When CaCu2O3 (space group Pmmn) (-1.5% uniaxial strain along [100]) is calculated with PBEsol, the volume is 12.1 Å3/atom.

When Au2SnP2 (space group P-3m1) is calculated with PET-MAD-S 1.6 (machine-learned potential), the minimum optical phonon frequency ω_min at the Γ point (imaginary modes negative) is 55.62 cm⁻¹.

We ran rev-vdW-DF2 on AlSBr (space group No. 12) and found that its volume is 25.7 Å3/atom.

When MgCoIrSn (space group No. 216) ((110) plane strained biaxially by +1.5%) is calculated with PBEsol, the net spin moment is 0.09 Bohr magnetons per atom.

We ran LDA+SOC on NpAl₃ (space group No. 221) (+1.5% strain applied along the [110] axis) (remark: not the ground state) and found that its mean density of states in a window of roughly ±0.2 eV centred on EF is 1.433 states/eV per atom, its maximum atom-resolved spin moment is 2.884 μB and its maximum absolute site-resolved orbital moment m_orb is 3.011 μB. In experiments on unstrained NpAl3 (AuCu3 type, Pm-3m), the ordered moment is 1.2 μB (for Np, neutron diffraction or Mössbauer).

We ran PBEsol on Sr₂CoZnO₂Se₂ (space group No. 156) and found that its ΔEf is -1.61 eV atom⁻¹.

We ran optB88-vdW on Al₄N₂AsSb (space group No. 25) ((100) plane strained biaxially by +2%) and found that its calculated E_gap is 0.00 eV.

When Fe₁₃Ge₃ (space group No. 221) is calculated with LDA, the net spin moment is 1.62 Bohr magnetons per atom.

When LiCuAg₃Zn₄ (space group No. 44) ((010) plane strained biaxially by +1.5%) is calculated with r2SCAN, the volume is 15.0 Å3/atom.

When Pd₄In₃Sn₃ (space group No. 156) is calculated with PET-OMat-S (machine-learned potential), the minimum optical phonon frequency ω_min at the Γ point (imaginary modes negative) is 45.53 cm⁻¹.

When TiCoNi2 (space group P4/mmm) is calculated with LDA, the calculated E_gap is 0.00 eV.

We ran LAK on HfZrO₆ (space group No. 6) (remark: doubtful) and found that its effective mass of electrons is 0.98 m_0.

We ran HSEsol on NiAs-type IrSn (space group P63/mmc) and found that its calculated E_gap is 0.00 eV.

When monoclinic benzene (C6H6) (space group P21/c) is calculated with GLLB-SC, the effective mass of electrons is 1.88 m_0.

When Pb₆SiGeO₂ (space group No. 123) is calculated with r2SCAN, the volume is 24.6 Å3/atom.

When RuIn₃ (space group No. 136) (-1.6% strain applied along the [100] axis) is calculated with r2SCAN, the strain energy Es is 2.260 meV atom⁻¹ and the uniaxial stress σ (positive in tension) is -1.937 GPa.

When Pt₂Pd₈MgInGe₂ (space group No. 139) ((001) plane strained biaxially by +1.2%) is calculated with r2SCAN, the calculated E_gap is 0.00 eV.

We ran PBEsol on RuFeP4 (space group P2/m) and found that its minimum optical phonon frequency ω_min at the Γ point (imaginary modes negative) is 200.0 cm⁻¹.

When Li₄Sr₄Bi₃Sb (space group No. 107) (+0.75% strain applied along the [100] axis) is calculated with HSE06 (remark: doubtful), the effective mass of electrons is 0.51 m_0.

When Zn₃CdS₂Se₂ (space group No. 166) is calculated with MACE-MPA-0 (machine-learned potential), the minimum optical phonon frequency ω_min at the Γ point (imaginary modes negative) is 23.03 cm⁻¹.

We ran HSE12 on SbF3 (space group P63) (at 4 GPa) and found that its calculated Eg^dir is 6.514 eV.

When Sc₆SnGeSe₄ (space group No. 12) (with the lattice vectors of Sc₆SnGeS₄) is calculated with HSEsol, the mean density of states in a window of roughly ±0.4 eV centred on EF is 0.343 states/eV per atom.

We ran PBEsol on TiGe₂O₆ (space group No. 162) (remark: without LO-TO splitting) and found that its highest phonon wavenumber at q = 0 (without LO–TO splitting) is 742 cm⁻¹.

When Ni₂Cu₂InSb (space group No. 187) is calculated with rSCAN, the mean density of states in a window of roughly ±0.2 eV centred on EF is 0.237 states/eV per atom.